r²SCAN+rVV10//rev-vdW-DF2 gives the decomposition of surface-bound PF₃ to surface-bound PF₂ and fluorine adatom on Co(0001) (remark: not checked against measurements) a reaction energy at infinite separation of the adsorbed species of -0.10 eV. HSE06 predicts that polar orthorhombic (Pca21) ZrO2 with Ce on 25% of the cation sites (stress-free, one quasi-random Zr24Ce8O64 cell) (remark: not checked against measurements; the polar phase is strongly distorted) has a Hill bulk modulus, B_H of 200 GPa and a shear modulus (Voigt–Reuss–Hill average) of 87 GPa. r2SCAN gives Mo (Im3̄m) (in tension along [210], other stresses relaxed) a true stress at 13.4% elongation of 27.1 GPa, a true stress at 15% elongation of 26.8 GPa and a true stress at 17.5% elongation of 24.8 GPa. r2SCAN predicts that an O atom (bonded to 2 In and 1 Zn; 3.58 Å from the defect) at interstitial H (charge +1; as a hydroxyl; nearest metals Zn at 2.4 Å, In at 2.7 Å, In at 2.7 Å, In at 2.7 Å and Ga at 3.4 Å) in amorphous multicomponent oxide with In, Ga and Zn cations in a mole ratio of 3:1:2 (remark: not checked against measurements; a learned potential made the glass; without the cell's charged background, about 0.2 eV higher per unit of positive charge; with the core hole its sign may differ) has an O 1s binding energy shift in the initial-state approximation, relative to the O mean in the pristine film of -0.26 eV and a defect-induced initial-state shift in the O 1s binding energy of the same atom of 0.01 eV. r²SCAN+rVV10 predicts that an isolated Mo adatom on Cu(100) covered with 0.25 ML of Cl (remark: the added element's arrangement is assumed) has a nearest-neighbour distance to Cl at the saddle point for the most facile hop of 2.39 angstrom, a height h at the TS of the most favorable hop, above the top atom of the clean surface of 0.42 angstrom, a Bader charge at the saddle point for the most favorable hop of 1.17 e and an abs(m_s) of the adatom from Hirshfeld partitioning, saddle point of the lowest-barrier hop of 2.61 μ_B. HSE06 on r²SCAN+rVV10 geometries predicts that tetragonal (P42/nmc) HfO2 with Gd on 6.25% of the cation sites and compensating vacancies on 1.56% of the O sites (clamped to the polar phase's (111) plane at +3% biaxial strain, in its own lowest orientation, one quasi-random Hf30Gd2O63 cell) (remark: not checked against measurements; the tetragonal cell is distorted, and is tetragonal only on average; 4f levels left out) has a computed band-gap energy (counting any defect levels) of 5.91 eV. harmonic transition-state theory on optB88-vdW//rev-vdW-DF2 gives the dissociation of adsorbed CH₃CH into adsorbed CH₃ and CH on the Al-terminated RuAl(100) surface (remark: the same calculation in rev-vdW-DF2 missed its lab check on barriers) a log10 of the forward rate constant in s⁻¹ at 200 °C of -3.1, a log10 of the forward rate constant in s⁻¹ at 300 °C of -0.3, a log10 of the forward rate constant in s⁻¹ at 400 °C of 1.8 and a log10 of the reverse rate constant in s⁻¹ at 300 °C, per site at unit coverages of -1.0. r²SCAN-D4/SMD//B3LYP-D4 predicts that the aqueous cleavage of the Si-O bond of Si(OSi(OH)3)2F-OSi(OH)3 (a cluster model of SiO2) by acid hydrolysis with H3O⁺ (3 further explicit waters, etchant at 1 mol/L, associative path) (remark: this method missed its lab check; probably too high, as the hydronium must stay beside the bond) has a reactant-complex free energy at 25 °C, referenced to the free reactants of 17.4 kJ/mol, a free energy of the Si–O bond-forming transition state TS1 relative to the isolated reactants at 25 °C of 76.0 kJ/mol, a Gibbs energy change from the separated reactants to the first intermediate (adduct) at 25 °C of 73.1 kJ/mol, a ΔG(IM2) relative to isolated reactants (adduct, T = 25 °C) of 85.7 kJ/mol and a Gibbs free energy of the product complex relative to the separated reactants at 25 °C of 44.3 kJ/mol.